Ba2ZrTiO6 [Fm-3m]
functional: r2SCAN
volume: 14 Å³ per atom